Calculated properties

According to DFT (r2SCAN), MgMnCoPt in P4₂/mmc, tetragonal (remark: doubtful) has an energy relative to the F-43m order of 21.33 meV/atom.
According to LAK, ZrNH in P4/nmm, tetragonal (remark: doubtful: it includes the strain energy of another functional's geometry) has an energy relative to the F-43m order of 165.7 meV/atom.
According to SCAN+rVV10, Ni₆InGaN in P4₂/mmc, tetragonal (remark: doubtful: it includes the strain energy of another functional's geometry) has an energy relative to the F-43m order of -14.01 meV/atom.
At the DFT (r2SCAN) level, ZrRuFeSn in P4/nmm, tetragonal shows an energy relative to the F-43m order of -8.060 meV/atom.